First-principles data

| compound | symmetry | system | method | remark | result |
|---|---|---|---|---|---|
| (0001) surface of AlN, three quarters of its topmost aluminum atoms capped by NH<sub>2</sub> and the remainder by NH<sub>3</sub>, after exchanging 3.0 NH<sub>2</sub> per square nanometer for chlorine | - | removal of one surface atom as AlCl3(g), surface area of 1.00 nm² per cell | rev-vdW-DF2//r²SCAN+rVV10 | not checked against measurements; an upper bound; the polar slab has an unscreened field | lowest removal energy found among the sites, with any ligands supplied by the surface 7.29 eV |
| OH on Si-terminated tetragonal MoSi<sub>2</sub>(112) in the presence of preadsorbed oxygen (12.1 × 10¹⁴ atoms/cm²) | - | in-plane cell area 1.24 nm² | rev-vdW-DF2 | this method missed its lab check on clean surfaces; the surface itself rearranges; the layer rearranges into a higher form than its reference, and a lower one may exist; the layer has a lower arrangement that the search missed; may include a further rebuilding of the surface | ΔE<sub>f</sub> [H<sub>2</sub>O(g)/H<sub>2</sub>(g) reference] -1.75 eV; adsorption energy difference from the bare surface (positive if weaker) -0.41 eV |
| aqueous cleavage of the Sn-O bond of Sn(OH)3-OZn(OH)(H2O)2 (a cluster model of an oxide of In, Ga, Zn or Sn, such as IGZO or ITO) by H2O2 (keeping its O-O bond) | - | 3 extra explicit H2O, [etchant] = 1 M, incoming ligand coordinates to the metal first | ωB97M-V/SMD//B3LYP-D4 | this method missed its lab check; another path, with a much lower barrier, may be taken instead; the metal has fewer neighbors than in many solids, so may react far more easily than its film; the metal may hold too few waters; ωB97M-V's barriers on metals are below measured ones; forms with a further bridge, which can be much lower, were left out | in vacuo electronic energy contribution to the free energy of activation at 25 °C 22.2 kJ mol⁻¹; continuum solvation component of the Gibbs free energy barrier at 25 °C 47.9 kJ mol⁻¹; contribution of the zero-point energy change to the free energy of activation at 25 °C -9.6 kJ mol⁻¹; thermal enthalpy contribution to the Gibbs free energy of activation at 25 °C -2.3 kJ mol⁻¹; −TΔ‡S (25 °C) 3.5 kJ mol⁻¹ |
| InGaZnO<sub>4</sub> in the amorphous state | - | O atom (bonded to 1 In and 2 Ga at 1.82 to 2.23 Å), quenched structure 7, no defects | r²SCAN with semicore states | such values missed their lab check; a learned potential made the glass | electric quadrupole coupling constant C_Q of the O-17 nucleus -3.00 MHz |
| interstitial H in amorphous In-Ga-Zn oxide (In:Ga:Zn = 1:4:1) | - | 174-atom sample no. 4, Fermi level at the conduction band minimum, against ½H2 | DFT-r2SCAN | a learned potential made the glass; the activation energy is too high, to judge by measurements | E<sub>f</sub> + E<sub>m</sub> (lowest formation energy, long-range migration barrier), q = +1 0.50 eV |
| clean Si(001)-(2×1) surface | - | band of the wag of PH2 bonded to Ge (one mode per cell) at the reacting site after the step PH3(g) → PH2* + H* (at the two atoms of one dimer (bare Ge and bare Ge)), in-plane cell area of 2.4 nm² | r²SCAN+rVV10 | the product may have lower forms | ω<sub>harm</sub> 650 cm-1; harmonic wavenumber ν̃ of the deuterated analogue (D instead of H) 481 cm-1 |
| β-Si3N4(0001) with 6.0 NH2 and 6.0 NH per nm² | - | band of the bend of NH bonded to two Si (the lower in wavenumber of 2 such; one mode per cell) at the reacting site before the step N-H* + SiMe3Cl → N-SiMe2Cl* + CH4, 1.5 nm² cell | DFT-PBEsol | not checked against measurements; less sure, as it couples to atoms that were held | out-of-plane IR intensity per cell 7.8 km/mol |
| the aqueous cleavage of the Si-N bond of Si(OH)3-N(CH3)2 (a cluster model of SiCN) by OH⁻ | - | 3 further explicit waters, etchant at 1 mol/L, associative path | LC-ωPBE-D3(BJ)/SMD//B3LYP-D4 | this method missed its lab check; ωB97M-V's Si-N barriers are far below those from measured etch rates | ΔG‡ at 25 °C (maximum rise in G from the reactants or any prior minimum) 50.5 kJ mol⁻¹; per-bond log10 TST rate (rate in s⁻¹) for 1 M etchant at T = 25 °C 3.9 |
| WSi<sub>2</sub> | #139 | Pt<sub>i</sub> migration | DFT-r2SCAN | - | QTAIM charge of Pt in the ground-state configuration -3.07 e; magnetic moment of the platinum atom in the minimum-energy configuration 0.0 μB; relaxation volume in the lowest-energy state 27.9 Å3; shortest Pt-Si distance in the lowest-energy state 2.19 Å; shortest Pt-W distance in the lowest-energy state 2.67 Å |
| amorphous Al2O3 with 7.2 OH per nm² | - | reaction O-[C2H5]* + MoCl5 → O-MoCl4* + [C2H5]Cl at a full inhibitor layer of iodoethane (bound by EtI + H* → C2H5* + HI; 4.5 per nm²), 1.11 nm² cell | optB88-vdW//r²SCAN+rVV10 | not checked against measurements; one patch of a glass that a learned potential made; the slab has a lower form | reaction energy with the products still adsorbed, referenced to the separated reactants -0.91 eV; reaction energy including product desorption, relative to the separated reactants -1.67 eV |
| gas-phase reaction cyclo[C(CH3)(SiCl3)CHCHCHCH] → MeCp + SiCl3 | - | - | optB88-vdW//PBE0-D3(BJ) | not checked against measurements | reaction enthalpy at 298 K 266.6 kJ mol⁻¹ |
| SiO2 on Si(110) | - | Si atom (bonded to 4 Si at 2.35 to 2.37 Å; 3.3 Å from the defect's centre; 4.6 Å into the Si from the interface) at interstitial H (charge +1; 1.4 Å into the Si from the interface) in a stack | PBEsol ΔSCF on HSE06 geometries | atoms' shifts narrowly missed their lab check; one small model of the interface; the frozen core made Si's shifts 12% too large in test molecules | Si 2p binding energy shift with respect to the average in the interior of defect-free silicon 0.50 eV; Si 2p core-level shift in the initial-state approximation, relative to the average for atoms inside the silicon in the absence of the defect 0.49 eV; screening contribution to the Si 2p binding-energy shift with respect to the average inside the silicon without the defect 0.01 eV |
| gas-phase reaction SiF4(AsH3) → SiF4 + AsH3 | - | - | PBE0-D3(BJ) | a ligand is only loosely held | Si-As bond distance to the departing ligand in the reactant complex 3.820 Å; Σ(Wiberg-Mayer bond orders) to the leaving ligand 0.03; QTAIM charge of the leaving ligand in the reactant 0.03 e; bond snapping energy (electronic, unrelaxed fragments) 9 kJ mol⁻¹ |
| amorphous SiO<sub>2</sub> surface with a Si-CH<sub>3</sub> density of 4.1 nm⁻² | - | reaction Hf(MeCp)2Me(OMe) → Hf(MeCp)2(OMe)* + Me* (opening one of the surface's Si-O bonds; Hf(MeCp)2Me(OMe) = methoxo(methyl)bis(methylcyclopentadienyl)hafnium), A = 1.45 nm² per cell | rev-vdW-DF2//r²SCAN+rVV10 | not checked against measurements; may include the release of crowding strain; one patch of a glass that a learned potential made; the slab may have a lower form | ΔE<sub>rxn</sub> (separated reactants → adsorbed products, surface annealed) -0.88 eV |
| Ru | - | Re-vacancy complex, lowest-energy structure on the migration pathway | RPBE | a rival form or path lies close; the same calculation in PBEsol missed its lab check | minimum principal component of the elastic dipole tensor (positive = expansive) -5.8 eV; middle principal value of the elastic dipole tensor P<sub>ij</sub> (positive = expands the crystal) -5.4 eV; largest eigenvalue of the defect force-dipole tensor (positive when the defect expands the lattice) -5.3 eV |
| wurtzite-type GaN with zinc substituted on 16.7% and titanium on 16.7% of the cation sites | - | (0001) film, biaxial strain ε = -2%, one quasi-random cation arrangement in a Ga<sub>32</sub>Zn<sub>8</sub>Ti<sub>8</sub>N<sub>48</sub> cell | DFT-PBEsol | not checked against measurements | clamped static relative permittivity perpendicular to the c axis 11.69; static dielectric constant along c at fixed strain 13.41 |